Co on the Rh site at the coincidence interface between RhAl(110) and O-terminated α-quartz SiO₂(0001), solute on an Rh site, 1.4 Å from the interface, 1.25 nm²/solute, 10:6 matched surface cells, rotated 0°, SiO₂ strained by 0.9%/-1.1%; r2SCAN meta-GGA (remark: not checked against measurements; an idealized interface, with no sites tried inside the SiO2; the partner has distorted); energy of the segregated solute minus that of the solute on a substitutional site in bulk RhAl -0.04 eV